Simulation summary

Formula & Symmetry & Theory & Remark & Result \\
\hline
YTiF$_6$ & No. 225 & r2SCAN & doubtful: the run may have ended in a false, metastable or unconverged electronic or spin state & wavenumber of the lowest-lying optical phonon at the Brillouin zone centre (negative if imaginary) -790.4 1/cm \\
LuZrTaO$_6$ & No. 102 & SevenNet-l3i5 (machine-learned potential) & - & bulk modulus B 194 GPa \\